{"compound": "LuCo3Ag2", "space_group": "P6/mmm", "method": "PBEsol", "calculated density [g/cm^3]": 10.33, "mean NN distance [Å]": 2.570, "unit-cell parameter a [Å]": 4.926, "lattice constant c [Å]": 4.341, "mean distance d_avg of the 18 nearest atoms from the Lu site [Å]": 3.137}